(101) surface of α-cristobalite SiO$_{2}$ with 4.9 Q³ silanols per nm², reaction O-H* + AlH3(NMe3) → O-AlH2(NMe3)* + H2 (first ligand exchange), slab area 1.63 nm² per cell
functional: transition-state theory on rev-vdW-DF2//r²SCAN+rVV10
remark: r2SCAN+rVV10 missed its lab check on barriers
log10 of the rate of crossing the barrier in s⁻¹ (from the gas at 1 Torr, per free site, 100 °C): 3.3
log10 of the rate of crossing the barrier in s⁻¹ (from the gas at 1 Torr, per free site, 200 °C): 2.6
log10 of the rate of crossing the barrier in s⁻¹ (from the gas at 1 Torr, per free site, 300 °C): 2.2
log10 of the rate of crossing the barrier in s⁻¹ (from the gas at 1 Torr, per free site, 400 °C): 2.0
log10 of the rate constant of crossing the barrier in s⁻¹ (from the adsorbed state, 100 °C): 6.2
log10 of the rate constant of crossing the barrier in s⁻¹ (from the adsorbed state, 200 °C): 7.4

(100) silicon with a 2×1 dimer reconstruction and every dimer atom singly F-terminated, etch step Cl2(g) → Cl (on a further Si and a further Si) + Cl (on the site's own Si), with the surface's Si-Si parted (the first reaction of Cl2 near the Si-Si back bond of (*Si)2SiF2; once the site has reacted with 1 F2), supercell cross-section 1.18 nm²
functional: transition-state theory on RPBE//r²SCAN+rVV10
remark: r2SCAN+rVV10 missed its lab check on barriers; a lower path may exist; another bond may react more easily
log10 of the rate of crossing the barrier in s⁻¹ (from the gas at 1 Torr, per free site, 25 °C): -14.2
log10 of the rate of crossing the barrier in s⁻¹ (from the gas at 1 Torr, per free site, 250 °C): -7.2
log10 of the rate of crossing the barrier in s⁻¹ (from the gas at 1 Torr, per free site, 600 °C): -3.3